We ran r²SCAN+rVV10 on rev-vdW-DF2 geometries on an ordered monolayer of the alkyne C10H18 (R-C≡CH → RCC* + ½ H2, R = octyl) on bare Au(111) (4.58 molecules per nm², 1 per cell) (remark: not checked against measurements; without the herringbone reconstruction) and found that its reaction energy per molecule relative to the uncoated surface and gas-phase molecules (negative = favorable) is -0.50 eV and its φ (uncoated substrate) is 5.25 eV.
We ran LDA on polar orthorhombic (Pca21) HfO<sub>2</sub> (pinned to the (111) surface mesh of the polar phase at -2% biaxial strain, own lowest-energy film orientation) (remark: not checked against measurements) and found that its minimum pseudocubic lattice parameter is 4.941 angstrom, its intermediate pseudo-cubic cell parameter is 4.965 angstrom and its max(a<sub>pc</sub>, b<sub>pc</sub>, c<sub>pc</sub>) is 5.136 angstrom.
We ran r²SCAN+rVV10 on SiMe3(NHSiMe3) adsorbed on bare W(110) (0.88 intact molecules per nm²) (remark: this method missed its lab check; at best metastable, as a reacted form is lower in r2SCAN+rVV10) and found that its energy of adsorption, negative when adsorption is favorable is -1.02 eV.
We ran r2SCAN on a Zn atom (neighbours O at 1.84, 1.93 and 1.95 Å; nearest metal In at 3.05 Å; 2.24 Å from the defect) at an O vacancy (charge +2; the missing O was bonded to 2 In, 1 Ga and 1 Zn; nearest metals Zn at 2.2 Å, In at 2.5 Å, In at 2.6 Å, Ga at 3.0 Å and Ga at 3.3 Å) in reduced-density amorphous InGaZnO<sub>4</sub> (ρ = 5.53 g cm⁻³) (remark: not checked against measurements; a learned potential made the glass; includes a lasting rearrangement of the glass; without the cell's charged background, about 0.2 eV higher per unit of positive charge; with the core hole its sign may differ) and found that its initial-state Zn 1s core-level binding energy shift relative to the Zn average in the defect-free film is 1.04 eV and its initial-state zinc 1s core-electron binding energy minus that of the same atom without the defect is 1.01 eV.